First-principles data

Calculations on C4H2BN in R3m with G0W0 with the Wannier-Mott model (from r2SCAN) (remark: estimated for the indirect exciton, with the direct one at 5.19 eV, and with the binding by the Wannier-Mott model) yield a calculated optical bandgap at the G0W0/BSE level of 4.63 eV. With G0W0 with the Bethe-Salpeter equation (from r2SCAN), we obtain for TiV2MoO10 in No. 4 (remark: estimated for the indirect exciton, with the direct one at 3.08 eV) a calculated optical bandgap at the G0W0/BSE level of 2.90 eV.